DFT results

compound & system & theory & remark & result \\
\hline
t-ZrO$_{2}$ (101) slab in vacuum (P42/nmc, 5 cation layers) & 5 adsorbed H$_{2}$O per face per 45 Å² surface unit cell, indices based on a 3.6 × 3.6 × 5.2 Å unit cell & LDA on r2SCAN+rVV10 geometries & not checked against measurements; some molecules are loosely bound and turn easily; sensitive to the arrangement of H & magnitude of the difference between its faces' vacuum levels 1.24 eV \\
freestanding HfO$_{2}$ membrane with (100) faces and 6 cation layers, derived from the monoclinic P21/c polymorph & 1 HCl adsorbed on each surface per 27 Å² cell & LDA on r2SCAN+rVV10 geometries & not checked against measurements; sensitive to the arrangement of H & magnitude of the difference between its faces' vacuum levels 0.01 eV \\
t-Hf$_{0.5}$Zr$_{0.5}$O$_{2}$ (101) slab in vacuum (P42/nmc, 5 cation layers) & hkl for a 3.6 × 3.6 × 5.2 Å cell, Hf/Zr planes alternating, 4 × (O → NH) per face per 45 Å² & r2SCAN+rVV10 & not checked against measurements; sensitive to the arrangement of H & magnitude of the difference between its faces' vacuum levels 0.06 eV; change in ionisation energy from the bare film (from the bulk band edge, mean of both faces) -1.65 eV \\
a free-standing (110) film of 10 cation layers cut from rock salt (Fm-3m) MgO & 2×2 cell, with 1 H2O taken up on each face per 50 Å² cell & r2SCAN on r2SCAN+rVV10 geometries & not checked against measurements; sensitive to the arrangement of H & magnitude of the difference between its faces' vacuum levels 0.01 eV \\
brookite TiO$_{2}$(100) (Pbca, free-standing slab, 6 cation layers) & 4 adsorbed H$_{2}$O per face per 28 Å² surface unit cell, indices based on a 9.2 × 5.4 × 5.1 Å unit cell & r2SCAN+rVV10 & not checked against measurements; some molecules are loosely bound and turn easily; sensitive to the arrangement of H & magnitude of the difference between its faces' vacuum levels 0.01 eV; change in ionisation energy from the bare film (from the bulk band edge, mean of both faces) -1.38 eV \\